First-principles data

At the DFT-r2SCAN level, RbK2TlI4 [P2/m] (remark: doubtful) shows an electron band mass of 0.55 m_e.
According to mTASK, B2Al2PAs3 [Cm, monoclinic] (remark: doubtful) has an electron band mass of 0.25 m_e.
According to DFT-PBEsol, Fr2CsI3Cl6 [C2/m, monoclinic] has an electron band mass of 0.75 m_e.
According to DFT-HSE06, Hg2C2P3N [P21] has an electron band mass of 0.45 m_e.
At the DFT (LDA) level, RbLuRuH6 [F-43m] shows an electron band mass of 0.78 m_e.
According to PBEsol+D3, LiNaSO4 [I-4, tetragonal] has an electron band mass of 0.59 m_e.
At the PBEsol+D3(BJ) level, Mg4SnGeO8 [F-43m] shows an electron band mass of 0.29 m_e.
At the DFT (LDA) level, GaAl4P5 [I-4] (remark: doubtful) shows an electron band mass of 0.33 m_e.
According to r2SCAN+SOC, RbAgPbF6 [P312, trigonal] has an electron band mass of 0.97 m_e.
According to WC, FrScTe2 [P63/mmc, hexagonal] has an electron band mass of 0.57 m_e.
At the optB86b-vdW level, Ba4SnSiTe8 [Pm] (remark: doubtful) shows an electron band mass of 0.57 m_e.
At the DFT-PBEsol level, SrAcAlO4 [I4mm, tetragonal] shows an electron band mass of 0.53 m_e.
According to r2SCAN+D3(BJ), In2S2Te [I41md, tetragonal] has an electron band mass of 0.24 m_e.
According to AM05, MgInAlO4 [R3m, rhombohedral] has an electron band mass of 0.31 m_e.
At the BLYP level, K3In2Br5 [I4/mmm, tetragonal] shows an electron band mass of 0.40 m_e.
At the DFT-PBEsol level, Ba2GaTaO6 [P4/mmm, tetragonal] (remark: doubtful) shows an electron band mass of 0.41 m_e.
According to DFT-r2SCAN, Sn3SiS8 [P-4, tetragonal] has an electron band mass of 0.45 m_e.
At the vdW-DF-cx+U+SOC level, CaLa2ZrO6 [R-3, rhombohedral] (remark: doubtful) shows an electron band mass of 2.92 m_e.
At the r2SCAN+rVV10 level, SrPbCdO2ICl [Cm] shows an electron band mass of 0.76 m_e.
At the r2SCAN+D4 level, BeZnCd2Se4 [P-42m, tetragonal] shows an electron band mass of 0.15 m_e.
At the optB88-vdW level, PbSc2GeO6 [R3, rhombohedral] shows an electron band mass of 0.78 m_e.
At the DFT-r2SCAN level, Mg2HgCd3S3Te3 [P31m, trigonal] shows an electron band mass of 0.16 m_e.
According to vdW-DF2, RbBiSe2 [R-3m, rhombohedral] has an electron band mass of 0.17 m_e.
According to GLLB-SC, BeSiAs2 [Pna21, orthorhombic] has an electron band mass of 0.34 m_e.
At the vdW-DF3-opt2 level, Cs3RbPd2Te2Se2 [P1, triclinic] (remark: doubtful) shows an electron band mass of 0.68 m_e.
At the r2SCAN+D3(BJ)-ATM level, Mg2GeSiP4 [I-4, tetragonal] (remark: doubtful) shows an electron band mass of 0.38 m_e.
According to DFT-r2SCAN, BiInS3 [R-3, rhombohedral] has an electron band mass of 0.29 m_e.
According to r2SCAN+D3(BJ), Y2H2TeSe3 [Pm, monoclinic] has an electron band mass of 0.76 m_e.
According to DFT-r2SCAN, Sr2MgCrO6 [I4/m, tetragonal] (remark: doubtful) has an electron band mass of 1.00 m_e.
At the DFT-r2SCAN level, RbTlS5 [Cm, monoclinic] shows an electron band mass of 1.02 m_e.
At the DFT-r2SCAN level, HgZn4S5 [I-4, tetragonal] shows an electron band mass of 0.18 m_e.
At the mBEEF level, BiNbO4 [I41/a] shows an electron band mass of 1.00 m_e.